Calculations on ZrN in Fm-3m, #225 (tensile axis [100], superimposed isotropic tension held at 2 GPa, remaining stresses relaxed, with the hydrostatically expanded crystal as the stress and strain reference) with DFT-r2SCAN (remark: past the first instability in r2SCAN) yield a transverse strain along [010] at 10% tensile strain of -1.4 %, a transverse strain along [010] at 12.5% tensile strain of -1.8 % and a transverse strain along [010] at 15% tensile strain of -2.1 %.